Simulation summary

According to r2SCAN+SOC, half-Heusler ZrCoSb (F-43m, no. 216) has a cell volume per atom of 18.6 Å3/atom.
According to HSE06, CuIr<sub>3</sub> (Cmmm, no. 65) (uniaxially strained by -1.2% along [100]) has an average DOS within approximately ±0.2 eV of the Fermi level of 0.980 states/eV per atom, an average Fermi velocity of 4.502 10⁵ m/s, a strain energy E<sub>s</sub> of 2.052 meV/atom and a σ (uniaxial, tension positive) of -4.291 GPa.